Calculated properties

compound; space group; system; functional; remark; result
Mo(110) (bare) against a-Si3N4 terminated by NH2 at 4.3 per nm² and NH at 4.3 per nm²; -; "initial uptake of MoCl5 after the inhibitor pyrrole (100 Pa; a full layer wherever it stays), gas-phase precursor at a pressure of 10 Pa"; transition-state theory on r2SCAN+rVV10 (no better than guessing on published processes); "this method missed its lab check on sticking probabilities; first steps on ideal surfaces, not a film's selectivity; one patch of a glass that a learned potential made; the limits are for a further step that takes 1 s or no time; the slab has a lower form; this approach missed its lab check on selectivity; uptake on Mo(110) is rough; uptake on Si3N4 is rough"; "lower estimate of log10 of the relative uptake rate, Mo(110) vs. Si3N4, at T = 550 °C -3.5; upper limit of log10(R_Mo(110)/R_Si3N4) for uptake at 550 °C 0.5"
aluminum nitride (AlN); -; C_N defect, charge state -1, free-carrier scattering neglected, defect concentration 1 × 10²⁰ cm⁻³, directionally averaged; HSE06 (partly with r2SCAN force constants) + T-matrix and Boltzmann transport; "the same calculation in r2SCAN missed its lab check on dopants that give free carriers; the defect's scattering is probably a little low; the change in the bonds probably reaches beyond the atoms calculated"; "phonon thermal conductivity at 200 K 572 W/m-K; phonon thermal conductivity at 400 K 201 W/m-K; phonon thermal conductivity at 600 K 122 W/m-K"
gas-phase dissociation Cu(acac)(NCMe) → Cu(NCMe) + acac; -; NCMe: acetonitrile, acac: acetylacetonato; ωB97M-V//ωB97X-D3(BJ); not checked against measurements; BDE(0 K) 4.14 eV
reaction SiOH* → OH* + Si* on Si-terminated hexagonal MoSi2(10-11); -; -; RPBE//rev-vdW-DF2; -; activation energy (Ea) relative to the adsorbed reactant state 0.97 eV
gas-phase dissociative ionization e⁻ + NiCp(OH) → NiCp⁺ + OH + 2 e⁻; -; -; B2GP-PLYP-D3(BJ)//ωB97X-D3(BJ); not checked against measurements; thermochemical onset at 0 K 10.88 eV
monoclinic ZrO2; P21/c; Ti on Zr's site, charge 0, atom: O with 3 Zr at 2.13 to 2.22 Å and 1 Ti at 2.33 Å, 2.3 Å from the defect; PBEsol ΔSCF on r2SCAN geometries; such values missed their lab check; "O 1s core-level shift relative to the same site in the perfect crystal -0.23 eV; ΔEB(O 1s) relative to the perfect-crystal O site average -0.01 eV"
the reaction SiClI* → SiI* + Cl* on Si-terminated CoSi2(111); -; -; harmonic transition-state theory on optB88-vdW//rev-vdW-DF2; the same calculation in rev-vdW-DF2 missed its lab check on barriers; "log₁₀ of the forward rate constant kf (s⁻¹) at 200 °C 5.8; log₁₀ of the forward rate constant kf (s⁻¹) at 300 °C 7.0; log₁₀ of the forward rate constant kf (s⁻¹) at 400 °C 7.9; base-10 logarithm of the per-site reverse rate constant in s⁻¹ at 300 °C and unit coverages 8.6"
hydroxylated α-Al2O3(0001) surface with 15.3 bridging OH groups per nm²; -; "Si atom (in C4H12NSi; bonded to N and 2 C, and to O of the surface) of the adsorbed product of the step O-H* + SiMe2(NMe2)2 → O-SiMe2(NMe2)* + HNMe2, adsorbed at a surface density of 0.73 × 10¹⁴ per cm²"; r2SCAN on r2SCAN+rVV10 geometries; the product may have lower forms; "Bader charge on Si in the ground state 2.98 e; net Bader charge of the core-ionized silicon atom, core-hole charge included 2.50 e; increase in the adsorbate's Bader electron population with the core hole (an overestimate of the charge transfer) 0.26"
H_i defect in amorphous In-Zn oxide, cation ratio In:Zn = 1:2; -; 156-atom supercell, sample 5; r²SCAN; "a learned potential made the glass; not checked against measurements; the RPA puts such levels lower in energy; the trap may ionise in a larger cell"; (+1/-1) charge transition level below the conduction band minimum, between the most stable site of each charge state -0.96 eV
gaseous Hf(OMe)4(CO); -; name: carbonyltetramethoxohafnium; ωB97M-V//ωB97X-D3(BJ); -; energy change on structural relaxation of the cation after vertical ionization -0.88 eV
silicon (100) surface in the 2×1 reconstruction with one chlorine atom at each end of every dimer; -; etch step (*Si)2(*SiCl)SiCl + H2O(g) → (*Si)2(*SiCl)Si(OH) + HCl(g) (H2O replacing Cl), 1.18 nm² surface cell; HSE06-D3(BJ)//r2SCAN+rVV10; its k-points omit Γ, so the gap may be too wide; lowest unoccupied eigenvalue of the reacted slab, referenced to the vacuum level, with no gas-phase products present -4.40 eV
added Mo atom in a-GeO2; -; charge state +3, averaged over the lowest-energy site in each cell; r²SCAN; "this method missed its lab check; a learned potential made the glass"; separation of the molybdenum atom from its closest neighbor 1.74 Å
superlattice built from repeated rutile TiO2/SiO2 (001) bilayers; -; unstressed stack of alternating 3- and 3-cation-plane slabs, Amm2 space group, ideal rutile coordinate system with b ≥ a; LDA; "not checked against measurements; the cell is polar, so this may be a frozen ferroelectric's response; undoped rutile TiO2 comes out much too soft"; ionic polarisation using formal charges 18.5 μC cm⁻²
neutral C atom interacting with a neutral Pt atom in vacuum; -; lowest electronic state found, relative to the separated-atom limit; scalar-relativistic MP2; "not checked against measurements; lacks spin-orbit coupling, which matters here; far from CCSD(T), as second order isn't enough"; "E_int at R = 1.4 Å -5.270 eV; E_int at R = 1.5 Å -7.339 eV"
gallium nitride (GaN); -; Fe_Ga–H_i complex, charge +1, spin 5/2, about C3v symmetry, nucleus: Ga with 4 N at 1.94 to 1.95 Å, 3.32 Å from the atom with the most spin, mean of 6 alike; DD-PBE0 on HSE06 geometries; -; "⁶⁹Ga quadrupole coupling constant 4.40 MHz; spin density integrated over the atom's Voronoi cell 0.012 electrons"
vitreous Si2N2O; -; reaction Si-O + HF → Si-F + H-O of one molecule with one Si-O bond, single site chosen for a low-energy transition state: bond length 1.63 Å, Si under attack with 3 O and 1 N neighbors, departing O with 2 Si neighbors and a bond angle of 122°; r2SCAN+rVV10; a learned potential made the glass; zero-point energy correction to the pre-reaction complex energy (relative to the free gas and the empty glass) 0.07 eV